Computed values

PBEsol predicts that trigonal ordered Ga$_{0.5}$Al$_{0.5}$P [P3m1] (-1% biaxial strain in the (0001) plane) has a static dielectric constant of 11.5. HSE06 predicts that trigonal ordered Cs$_{0.5}$K$_{0.5}$Te$_{0.5}$Se$_{0.5}$ [P3m1] (+1.2% uniaxial strain along [11-20]) has a lattice constant a of 5.582 Å, a lattice constant c of 6.686 Å, a density of 3.456 g/cm³, a mean distance to the nearest neighbour of 3.087 Å, a shortest distance from Te to its first shell of neighbours of 2.588 Å and a longest distance from Te to its first shell of neighbours of 2.588 Å. BEEF-vdW gives trigonal Al$_2$CrMo$_3$C$_2$ [P3m1] a volume of 12.8 Å³/atom. r2SCAN+rVV10 predicts that hexagonal ordered W$_{0.5}$Mo$_{0.5}$Se$_{0.5}$Te$_{1.5}$ [P$\bar{6}$m2] has an electron effective mass of 0.43 m_e. r2SCAN gives wurtzite CdO (started as Cmc21) a density of 6.473 g/cm³, a mean distance to the nearest neighbour of 2.200 Å, a lattice constant a of 3.665 Å, a lattice constant c of 5.663 Å and a shortest distance from Cd to another atom of 2.200 Å. Experiment gives CdO (rock-salt, Fm-3m) a density of 8.2 g/cm³. GFN1-xTB (tight binding) gives orthorhombic Ga$_5$NAs$_4$ [Imm2] an elastic Debye temperature of 300.6 K. GLLB-SC gives hexagonal YHCl$_2$ [P6$_3$/mmc] (+0.5% uniaxial strain along [1-100]) an electron effective mass of 1.47 m_e. r2SCAN predicts that Cd2WNbN4 [P-6m2] (at 7.5 GPa) has a reflectance at 589 nm of 33.22 %, a refractive index at 589 nm of 3.484, an extinction coefficient at 589 nm of 0.872, a refractive index at 193 nm of 2.893 and an extinction coefficient at 193 nm of 2.296. r2SCAN+D3(BJ) gives TiMo2Se6 [P3m1] a formation energy of -0.88 eV/atom. r2SCAN predicts that rhombohedral NiBiO$_3$ [R3c] (+2% uniaxial strain along [0001]) has an energy relative to the unstrained cell of 1.922 meV/atom and a uniaxial stress, positive in tension of 3.128 GPa. AM05 gives tetragonal Sn$_2$Nb [I4/mcm] a density of states within about 0.2 eV of the Fermi level of 0.629 states/eV per atom. PET-OMat-S (machine-learned potential) gives monoclinic InCa$_5$ [C2/m] (remark: without LO-TO splitting) a highest zone-center phonon of 163 cm-1.